DFT results

1. Mn2Fe3Al4 (P1): r2SCAN density ρ 5.40 g/cc, energy relative to competing phases 43 meV per atom, energy of cohesion 4.10 eV per atom, DOS at the Fermi level 0.57 per eV per atom
2. Ni3As2 (Pm, no. 6), no spin: r2SCAN density ρ 8.01 g/cc, energy of cohesion 4.10 eV per atom, DOS at the Fermi level 0.628 per eV per atom; vs experiment: Ni3As2 (tetragonal): density = 7.86 g/cm³ (273 K)
3. Sr5Mo2N7 (P-1): r2SCAN+rVV10 density ρ 4.92 g/cc, energy relative to competing phases -14 meV per atom, energy of cohesion 5.11 eV per atom
4. (C4H3O2N2F)(C2H3OF3) (P2_1, no. 4): r2SCAN+rVV10 density ρ 1.90 g/cc, energy relative to competing phases 202 meV per atom, energy of cohesion 4.74 eV per atom